DFT results

Calculations on a Ga-on-Al substitution (Ga_{Al}) in lead aluminum oxide (PbAl2O4) (#40) (1 in 12) with r2SCAN+rVV10 yield a substitution energy of 3.07 eV. With SevenNet-l3i5 (machine-learned potential), we obtain for a La-on-Gd substitution (La_{Gd}) in gadolinium oxide (GdO) (#216) (1 in 16) a substitution energy of -1.19 eV. Calculations on a Bi-on-Sn substitution (Bi_{Sn}) in zirconium cadmium tin carbide (Zr4CdSnC2) (#187) (1 in 4) with DFT (PBEsol) (remark: doubtful: it includes the strain energy of another functional's geometry) yield a substitution energy of 0.55 eV. With MACE-MPA-0 (machine-learned potential), we obtain for In substituting for Ga in ScGaAl2O6 (R3) (1 in 4) a substitution energy of 1.03 eV. With PBE+D3(BJ), we obtain for a N-on-O substitution (N_{O}) (4-fold site) in indium copper oxide (InCu7O4) (#12) (1 in 12) (remark: doubtful: it includes the strain energy of another functional's geometry) a substitution energy of 2.06 eV. With MACE-MPA-0 (machine-learned potential), we obtain for an Al-on-Si substitution (Al_{Si}) in ordered Ge1.5Si1.5N4 (#146) (1 in 6) a substitution energy of 0.24 eV. With DFT (PBEsol), we obtain for a P-on-C substitution (P_{C}) (next to 4 Nb and 2 Ta) in tantalum niobium carbide (Ta2NbC3) (#139) (1 in 15) a substitution energy of 1.62 eV. With DFT (LDA), we obtain for a P-on-C substitution (P_{C}) in Si7C (#215) (1 in 4) (remark: doubtful: it includes the strain energy of another functional's geometry) a substitution energy of -1.69 eV. With r2SCAN+D3(BJ), we obtain for a Sb-on-Te substitution (Sb_{Te}) in ordered Hf0.5Zr0.5Se1.5Te0.5 (#156) (1 in 4) a substitution energy of 1.60 eV. Calculations on a N-on-O substitution (N_{O}) (3-fold site) in lanthanum titanium bismuth oxide (LaTi2BiO6) (#155) (1 in 18) with DFT (PBEsol) yield a substitution energy of 2.22 eV. Calculations on Zr substituting for Hf in HfSnS4 (P3m1) (1 in 4) with r2SCAN+rVV10 (remark: doubtful: it includes the strain energy of another functional's geometry) yield a substitution energy of 0.07 eV. Calculations on Ba substituting for Rb in RbMo3Te3 (P63/m) (1 in 4) with DFT (PBEsol) yield a substitution energy of -0.82 eV. Calculations on a Br-on-Te substitution (Br_{Te}) (next to 3 Ag and 1 As) in AgCuAs2Te2 (#31) (1 in 8) with rSCAN (remark: doubtful: it includes the strain energy of another functional's geometry) yield a substitution energy of -0.12 eV. With vdW-DF2, we obtain for N substituting for S in 1T-HfS2 (P-3m1) (1 in 18) (remark: doubtful: it includes the strain energy of another functional's geometry) a substitution energy of 1.29 eV. Calculations on a N-on-O substitution (N_{O}) in ilmenite-type LiNbO3 (1 in 24) with DFT (PBEsol) yield a substitution energy of 5.40 eV. Calculations on W substituting for Mo in MoB (C2/c) (1 in 14) with DFT (PBEsol) yield a substitution energy of 0.23 eV. Calculations on an As-on-Te substitution (As_{Te}) in ordered In0.5Ga0.5Se0.5Te0.5 (#187) (1 in 8) with PBE+D3(BJ) yield a substitution energy of 0.79 eV. Calculations on an Al-on-Zn substitution (Al_{Zn}) in ordered Cd0.5Zn0.5O (#115) (1 in 8) with PBE+D3(BJ) (remark: doubtful: it includes the strain energy of another functional's geometry) yield a substitution energy of -3.87 eV. With PET-OMAD-S (machine-learned potential), we obtain for an Al-on-Ge substitution (Al_{Ge}) (next to 2 Ge, 2 Ni and 4 Pd) in PdNiGeSi (#6) (1 in 8) a substitution energy of -0.55 eV. With PET-OMat-S (machine-learned potential), we obtain for Sb substituting for Ge in GeSiO4 (Cmmm) (1 in 4) a substitution energy of 2.93 eV. Calculations on a Zn-on-Ni substitution (Zn_{Ni}) in Ag-Ni-Al compound AgNiAl (#107) (1 in 9) with DFT (PBEsol) (remark: doubtful: it includes the strain energy of another functional's geometry) yield a substitution energy of 0.51 eV. Calculations on As substituting for Si (next to 2 Si, 3 Ti and 4 Zr) in ZrTiSi2 (Pmc21) (1 in 16) with DFT (r2SCAN) yield a substitution energy of 0.19 eV. With DFT (PBE), we obtain for an O-on-N substitution (O_{N}) (next to 3 In and 3 Ti) in titanium indium nitride (Ti2InN3) (#164) (1 in 12) (remark: doubtful: it includes the strain energy of another functional's geometry) a substitution energy of -2.02 eV. Calculations on Bi substituting for Te (next to 3 V) in WVS2Te2 (P3m1) (1 in 8) with rSCAN (remark: doubtful: it includes the strain energy of another functional's geometry) yield a substitution energy of 0.74 eV. With PET-OMat-S (machine-learned potential), we obtain for a Ta-on-Hf substitution (Ta_{Hf}) in ordered Hf0.25Ti0.75Si (#6) (1 in 4) a substitution energy of 0.59 eV. With DFT (LDA), we obtain for a C-on-S substitution (C_{S}) (4-fold site) in potassium copper sulfide (KCu4S3) (#123) (1 in 12) (remark: doubtful: it includes the strain energy of another functional's geometry) a substitution energy of 4.56 eV. Calculations on a Pb-on-As substitution (Pb_{As}) in magnesium silver copper arsenide (Mg2AgCuAs2) (#115) (1 in 8) with AM05 (remark: doubtful: it includes the strain energy of another functional's geometry) yield a substitution energy of 1.48 eV. Calculations on a Sb-on-In substitution (Sb_{In}) (6-fold site) in In2GaSeS3 (#156) (1 in 8) with rev-vdW-DF2 yield a substitution energy of 1.05 eV. Calculations on a Si-on-P substitution (Si_{P}) in β-Li3PO4 (#31) (1 in 4) with WC (remark: doubtful: it includes the strain energy of another functional's geometry) yield a substitution energy of 1.78 eV. With DFT (PBEsol), we obtain for an O-on-N substitution (O_{N}) in ordered Ga0.25Al0.75N (#215) (1 in 16) a substitution energy of -0.59 eV. With DFT (r2SCAN), we obtain for Ge substituting for Ga (site 5 of 5) in Ga5AlN6 (P3m1) (1 in 20) (remark: doubtful) a substitution energy of 2.66 eV. With DFT (PBE), we obtain for a N-on-O substitution (N_{O}) (next to 1 Pt and 2 Ru) in ruthenium platinum oxide (RuPtO4) (#65) (1 in 16) (remark: doubtful: it includes the strain energy of another functional's geometry) a substitution energy of 1.99 eV.